We ran r2SCAN+U, at 0 K, by one route on alpha-MoO3 in Pnma, no. 62 and found that its spontaneous polarization is 0 μC/cm2.
When alpha-FeBiO3 is calculated with r2SCAN+U, at 0 K, by one route, the spontaneous polarization is 103.8 μC/cm2. When FeBiO3 (R3c) is measured, the spontaneous polarisation is 100 μC/cm² (perovskite, R3c, remanent polarisation).